[HISS] O_i close to the Ge(001)–HfO2 boundary, 1.1 Å into the Ge from interface 1, the upper (001) face of Ge against HfO2, bonded to 2 Ge at charge +2, bonded to 1 Ge + 1 Hf at charge -2 (remark: one site in one model; a metastable level in HSE06; includes a wider rearrangement of the stack; not converged with the cell's size; the same calculation in HSE06 missed its lab check): energy of the +2/+1 charge transition level above the valence-band maximum of germanium = 0.89 eV, energy of the +1/0 charge transition level above the valence-band maximum of germanium = 0.33 eV